Computed values

YSc<sub>2</sub>RhAl<sub>3</sub>Si<sub>2</sub> [Amm2], neutral silicon vacancy, supercell size: 36 atoms, reference: pure elements by PET-MAD-S 1.6 (machine-learned potential) -> formation energy E<sub>f</sub> 2.30 eV
In<sub>3</sub>TiSn<sub>2</sub>O<sub>6</sub> [C2/m] by PBEsol -> Poisson's ratio from the Hill-averaged bulk and shear moduli 0.342, isotropic aggregate V<sub>P</sub> 5.017 km s⁻¹, polycrystalline transverse sound velocity 2.458 km s⁻¹, θ<sub>D</sub> from the mean sound velocity 332.4 K
In5GaP4Sb2 [P3m1], neutral In vacancy (site 3 of 5), 36-atom cell by PBEsol (remark: doubtful) -> total spin moment per cell 0.388 μ_B, largest single-site spin moment (m<sub>max</sub>) 0.037 μ_B
Ti<sub>4</sub>MoBi [C2/m], antimony-for-bismuth substitution, on 1 of 6 sublattice sites by r²SCAN+rVV10+SOC -> N(E) within ~0.4 eV of E<sub>F</sub> 0.759 states/eV per atom
Sc<sub>3</sub>BiTe<sub>2</sub> [I4/mmm] by r²SCAN+D3(BJ)-ATM -> ΔE<sub>f</sub> -1.18 eV atom⁻¹
ZnVO<sub>3</sub> [P-1], (001) facet, 5.0 Å thick layer by HSE06 -> ionization energy 6.79 eV
V<sub>3</sub>B<sub>3</sub>C [Cmcm] by HSE06 (remark: doubtful: it includes the strain energy of another functional's geometry) -> ΔE<sub>f</sub> -0.82 eV atom⁻¹
RbNa<sub>5</sub>As<sub>2</sub> [Immm], (010) facet, 4.5 Å thick layer by PBEsol -> calculated lowest direct bandgap 0.437 eV
V<sub>2</sub>AlN [R-3m], neutral vanadium on the aluminum site, supercell size: 28 atoms, reference: pure elements by HSE06 (remark: doubtful: it includes the strain energy of another functional's geometry) -> formation energy E<sub>f</sub> -0.45 eV
BaSrAl4S4Se4 [C222] by PBEsol -> volume per atom 25.6 Å3/atom
LaCoGa<sub>6</sub> [P4/mmm], neutral gallium on the lanthanum site, supercell of 32 atoms by PBEsol -> N(E) within ~0.4 eV of E<sub>F</sub> 0.474 states/eV per atom
Zr<sub>3</sub>TiN<sub>4</sub> [I4/mmm], neutral hydrogen interstitial, supercell size: 32 atoms, reference: pure elements by WC (remark: doubtful: it includes the strain energy of another functional's geometry) -> formation energy E<sub>f</sub> 1.38 eV